Compound & Space group & Functional & Result \\
\hline
RbCr$_{3}$O$_{5}$ & C2/m & r2SCAN+U & average QTAIM atomic volume of Rb 21.2 Å3; average QTAIM atomic volume of Cr 7.8 Å3; average QTAIM atomic volume of O 12.1 Å3 \\
Sr$_{2}$CmRuO$_{6}$ & P2$_{1}$/c & r²SCAN & average QTAIM atomic volume of Sr 16.6 Å3; ⟨V$_{Bader}$⟩(Cm) 16.2 Å3; average QTAIM atomic volume of Ru 9.9 Å3; average QTAIM atomic volume of O 13.6 Å3 \\
Tl5AgI6 & C2/m & r2SCAN+rVV10 & average QTAIM atomic volume of Tl 33.5 Å3; average QTAIM atomic volume of Ag 22.3 Å3; average QTAIM atomic volume of I 46.4 Å3 \\
K$_{3}$LiU$_{2}$Se$_{6}$ & C2/m & r2SCAN+rVV10 & average QTAIM atomic volume of K 21.4 Å3; average QTAIM atomic volume of Li 4.4 Å3; average QTAIM atomic volume of U 20.9 Å3; average QTAIM atomic volume of Se 38.9 Å3 \\
Ca$_{2}$AgZn$_{3}$ & Fmmm & r²SCAN & average QTAIM atomic volume of Ca 14.7 Å3; average QTAIM atomic volume of Ag 29.4 Å3; average QTAIM atomic volume of Zn 24.6 Å3 \\
La$_{5}$CoAg & C2/c & r²SCAN & average QTAIM atomic volume of La 30.4 Å3; average QTAIM atomic volume of Co 25.6 Å3; average QTAIM atomic volume of Ag 35.7 Å3 \\
Sr$_{2}$CoCuP$_{2}$ & P$\bar{6}$m2 & r²SCAN & average QTAIM atomic volume of Sr 18.4 Å3; average QTAIM atomic volume of Co 17.5 Å3; average QTAIM atomic volume of Cu 16.9 Å3; average QTAIM atomic volume of P 26.8 Å3 \\
NiCuZn$_{2}$ & P4/mmm & r²SCAN & average QTAIM atomic volume of Ni 12.4 Å3; average QTAIM atomic volume of Cu 12.1 Å3; average QTAIM atomic volume of Zn 11.7 Å3 \\
CeZrTaN$_{3}$ & P2$_{1}$/m & r²SCAN & average QTAIM atomic volume of Ce 16.2 Å3; average QTAIM atomic volume of Zr 12.0 Å3; average QTAIM atomic volume of Ta 12.9 Å3; average QTAIM atomic volume of N 11.8 Å3 \\
TaSe$_{4}$At & P$\bar{1}$ & r2SCAN+rVV10 & average QTAIM atomic volume of Ta 12.7 Å3; average QTAIM atomic volume of Se 28.0 Å3; average QTAIM atomic volume of At 46.1 Å3 \\
Sr$_{2}$In$_{3}$Ga & Cm & r²SCAN & average QTAIM atomic volume of Sr 21.4 Å3; average QTAIM atomic volume of In 32.9 Å3; average QTAIM atomic volume of Ga 28.4 Å3 \\
La$_{3}$CoSi$_{3}$ & P$\bar{1}$ & r²SCAN & average QTAIM atomic volume of La 24.7 Å3; average QTAIM atomic volume of Co 16.6 Å3; average QTAIM atomic volume of Si 24.0 Å3 \\
MnPd4Ag3 & I4/mmm & r²SCAN & average QTAIM atomic volume of Mn 11.3 Å3; average QTAIM atomic volume of Pd 16.9 Å3; average QTAIM atomic volume of Ag 15.8 Å3 \\
Ba$_{3}$AuSi$_{2}$ & P2$_{1}$/c & r²SCAN & average QTAIM atomic volume of Ba 32.3 Å3; average QTAIM atomic volume of Au 36.3 Å3; average QTAIM atomic volume of Si 32.8 Å3 \\
Ni8BAs2 & C2/m & r²SCAN & average QTAIM atomic volume of Ni 10.4 Å3; average QTAIM atomic volume of B 7.5 Å3; average QTAIM atomic volume of As 13.8 Å3 \\
RbAg5F8 & C2/m & r²SCAN & average QTAIM atomic volume of Rb 24.9 Å3; average QTAIM atomic volume of Ag 16.5 Å3; average QTAIM atomic volume of F 13.4 Å3 \\